First-principles data

(001)-oriented LaCaSe2 surface (I4_1/amd, no. 141), t_film = 17.8 Å by r2SCAN+SOC (remark: doubtful: the k-mesh, or the interpolation on it, may be too coarse) → DOS near EF (about ±0.2 eV) 0.340 states/eV per atom
CrMoBa2O6 (Fm-3m, no. 225), point defect Nb_Mo, substitution level 1/4 by r²SCAN (remark: doubtful) → DOS near EF (about ±0.4 eV) 0.214 states/eV per atom, degree of spin polarisation around EF -99.15 %, net spin magnetisation per cell 9 Bohr magnetons, maximum local spin moment 2.422 Bohr magnetons
Si7Ge2Sn5 (P1, no. 1) by HISS → calculated largest Eg near the Fermi energy 0.582 eV, calculated HOMO-LUMO gap 0.582 eV
Cu3Pt2 (P4_2/m, no. 84), point defect Au_Pt, substitution level 1/12 by HSE06 → energy of substitution 0.17 eV
BaAuZnGa2 (I-4m2), (100) surface, 9.2 Å film by PBEsol+D3(BJ) → DOS near EF (about ±0.2 eV) 0.553 states/eV per atom
Hf3SiN (Cmcm), (110) surface, 12.9 Å film by PBEsol → surface formation energy 2.55 J m-2
anticotunnite magnesium silicide, point defect Sb_Si, substitution level 1/16 by HISS → DOS near EF (about ±0.4 eV) 0.110 states/eV per atom
CaPdGa11 (P-1), neutral Ga vacancy (10-fold site), 26-atom cell, from the pure elements by MACE-MPA-0 (machine-learned potential) → ΔEf -0.05 eV
WMo3S2Te6 (Imm2) by r2SCAN+rVV10 → lattice constant a 3.439 Å, unit-cell parameter b 28.25 Å, unit cell dimension c 5.934 Å
MoW3S2Te6 (Pmm2, no. 25) by optB88-vdW → calculated largest Eg near the Fermi energy 0.329 eV, calculated HOMO-LUMO gap 0.329 eV
CsSrBr3 (R-3) by HSE06 → lattice constant a 8.175 Å, unit cell dimension c 23.76 Å, density 3.334 g/cm³, avg. NN distance rNN 3.166 Å, shortest interatomic distance d_min 3.061 Å
(010)-oriented AlIn2NP2 surface (Imm2, no. 44), t_film = 3.9 Å by PBEsol → calculated Eg^dir 0.570 eV
(10-10)-oriented CuNi2Co2 surface (P-3m1, no. 164), t_film = 8.5 Å by HSE06 → calculated E_gap 0.00 eV
chalcopyrite magnesium silicon arsenide, point defect Pt_Si, substitution level 1/16 by r²SCAN → energy of substitution 1.75 eV
Zn4Ba3Si4 (C2/m, no. 12), point defect Cd_Zn (4-fold site), substitution level 1/12 by PBEsol → DOS near EF (about ±0.4 eV) 0.355 states/eV per atom
PbCuK2N6O12 (Fmmm, no. 69), point defect V_K⁰, 44-atom supercell, elemental reference states by MACE-MPA-0 (machine-learned potential) → ΔEf 3.44 eV
(100)-oriented IrFeCaP2 surface (I-4m2, no. 119), t_film = 5.8 Å by r²SCAN (remark: doubtful: the cells may differ in a second way, such as a distortion that only some of them made, so their differences needn't come from the stated change) → surface formation energy 1.51 J m-2
Hf3Zr2S6Te4 (Cm), sheet, 1 layer by rev-vdW-DF2 (remark: doubtful: it includes the strain energy of another functional's geometry) → formation energy from the elements -1.32 eV per atom
In3AsS2 (Immm), (100) surface, 7.9 Å film by HSE06 → calculated E_gap 0.00 eV
(11-20)-oriented Ca3STe2 surface (P-3m1, no. 164), t_film = 4.3 Å by HSE06 → CBM depth below vacuum 2.22 eV
Pd3RhAs8 (R-3, no. 148), point defect Pt_Pd, substitution level 1/6 by SevenNet-0 (machine-learned potential) → energy of substitution -0.57 eV
LaRhGe, (11-20) film, about 8 Å thick (on the ordered crystal's own axes), with Sn for the outermost Ge by HSE06 → WF 4.10 eV
Ni5AgTe8 (I-4m2, no. 119), point defect Ag_Ni⁰ (4-fold site), 28-atom supercell, elemental reference states by r²SCAN → ΔEf 0.21 eV
MgCd4S3Te2 (I-4m2), (100) surface, 8.6 Å film by TM → CBM depth below vacuum 4.00 eV
(11-20)-oriented Sn4NiCo surface (R-3m, no. 166), t_film = 8.7 Å by HISS → WF 4.82 eV
Al3GaP3As (Pm, no. 6) by r²SCAN → lattice constant a 6.757 Å, unit-cell parameter b 3.903 Å, unit cell dimension c 6.758 Å
(100)-oriented Ni2Pt4CoFe surface (I4/mmm, no. 139), t_film = 5.7 Å by HSE12s → calculated E_gap 0.00 eV
KNaCuAs (P21/m), Cd substituting for Cu, 1 in 8 by BEEF-vdW (remark: doubtful: it includes the strain energy of another functional's geometry) → energy of substitution 0.84 eV
CuScY (P4/nmm, no. 129), point defect Y_Sc⁰, 24-atom supercell, elemental reference states by PET-MAD-S 1.6 (machine-learned potential) → ΔEf 0.37 eV
Mo11Ti (C2/m, no. 12) by OFR2 → DOS near EF (about ±0.4 eV) 0.566 states/eV per atom
Pt2HfS2Se4 (P3m1, no. 156), point defect P_S (next to 3 Hf), substitution level 1/8 by PET-OMat-S+D3(BJ) (machine-learned potential) → energy of substitution 2.08 eV
Ir5Ru9 (P3m1, no. 156) by PBEsol → C33 712.5 GPa, C44 151.7 GPa, VRH Poisson's ratio 0.275